Simulation summary

According to r²SCAN+rVV10, Tl2SnTe2 (Cm) has a magnetization M of 0.00 μB per atom. According to GGA-PBE, KMnGa2As (P4/nmm) has a volume of 21.8 Å3/atom. According to LDA against the same mixture, Pt2SnSi (Pmn21) (compare: mixture) has a ΔE$_{LDA}$ vs. competing-phase mixture of 44 meV atom⁻¹. At the r²SCAN level, VWC2 (P-6m2) shows a theoretical density of 11.02 g/cm³, an energy relative to competing phases of 30 meV atom⁻¹, an E$_{coh}$ per atom of 7.33 eV/atom and a D(E$_F$) of 0.22 per eV per atom. At the r²SCAN level, Al$_5$CoSc (I4/mmm, tetragonal) shows a shear modulus μ of 77 GPa and a modulus of elasticity of 186 GPa. According to r²SCAN+rVV10, NaBO$_4$H$_4$ (P2$_1$2$_1$2$_1$, orthorhombic) has a magnetization M of 0.00 μB per atom. According to HSE, KInO2 (I-42d) has a calculated band gap of 3.13 eV. According to r²SCAN, Be$_2$MgP$_2$ (P$\bar{3}$m1, trigonal) has a volume of 14.3 Å3/atom. According to r²SCAN, a (110) slab of PdRhY$_2$ (Fm$\bar{3}$m, cubic) has a workfunction of 3.34 eV. At the PBEsol+DMFT at 600 K, paramagnetic level, Mn$_2$NiTeO$_6$ (R3, rhombohedral) (double counting: following, kelvin: 600) shows a gap in the paramagnetic DMFT spectral function of 2.7 eV, a maximum persistent local magnetic moment along one axis in the paramagnetic state (DMFT) of 4.8 μB and a largest instantaneous local magnetic moment along one axis from DMFT of 4.86 μB. At the r²SCAN+rVV10 level, CrBaSb (P4/nmm, tetragonal) shows a maximum atomic magnetic moment μ$_{max}$ of 3.97 μB, a saturation magnetic polarisation J$_s$ of 0.00 T, an abs((N_↑ − N_↓)/(N_↑ + N_↓)) at E$_F$ of 0.0 % and an energy advantage of parallel spin alignment over the best alternative arrangement of -263 meV per magnetic atom. According to GGA-PBE, ReHoB$_2$ (Pnma, orthorhombic) has a bulk modulus K of 209 GPa. According to r²SCAN, Pb$_4$TlCs$_3$ (Pmmn, orthorhombic) has a magnetization M of 0.00 μB per atom. According to r²SCAN+rVV10, Cr$_2$Cs$_9$P$_4$H$_5$ (C2/m, monoclinic) has a calculated band gap of 0.37 eV. According to r²SCAN+rVV10, K2TcI6 (I4/m) has a shear modulus μ of 6 GPa and a modulus of elasticity of 16 GPa. According to r²SCAN+rVV10, Cs2LiAsS4 (Fddd) has an E$_{form}$ of -1.08 eV/atom. According to GGA-PBE, SnRb$_4$O$_4$ (P$\bar{1}$, triclinic) has an E$_{form}$ of -1.45 eV/atom. According to r²SCAN, Er$_2$Ba$_3$O$_6$ (R$\bar{3}$c, rhombohedral) has a theoretical density of 7.25 g/cm³ and an energy relative to competing phases of 14 meV atom⁻¹. At the r²SCAN level, NiYbSb half-Heusler shows a theoretical density of 9.32 g/cm³ and a D(E$_F$) of 2.38 per eV per atom. At the r²SCAN level, Mn2FeGe2 (Pmma) shows a volume of 14.5 Å3/atom. According to r²SCAN, Os$_3$GdB$_2$ (P6/mmm, hexagonal) has a shear modulus μ of 126 GPa and a modulus of elasticity of 328 GPa. At the GGA-PBE level, Sn$_2$Pd$_3$RhGd$_2$ (R3m, rhombohedral) shows a maximum atomic magnetic moment μ$_{max}$ of 6.95 μB, a saturation magnetic polarisation J$_s$ of 0.00 T, an abs((N_↑ − N_↓)/(N_↑ + N_↓)) at E$_F$ of 1 % and an energy advantage of parallel spin alignment over the best alternative arrangement of -4 meV per magnetic atom. According to r²SCAN, NiNa$_4$OF$_4$ (P4/nmm, tetragonal) has a maximum atomic magnetic moment μ$_{max}$ of 1.59 μB, a saturation magnetic polarisation J$_s$ of 0.00 T and an energy advantage of parallel spin alignment over the best alternative arrangement of -75 meV per magnetic atom. According to r²SCAN, CeCo2Ge2 (I4/mmm) has a volume of 16.5 Å3/atom.